First-principles data

formula & method & transition-state Al–I bond length for the bond being broken [Å] & abs(ν_imag) at the TS, rigid slab [cm-1] & total net Bader charge of the adsorbed species in the TS geometry [e] & change in forward activation energy on including zero-point energy [eV] \\
\hline
AlCl3I* → AlCl3* + I* step on a η2-CuAl(001) slab with Al/Cu termination, Miller indices referred to axes b < c < a & rev-vdW-DF2 & 3.42 & 32 & -1.19 & 0.00 \\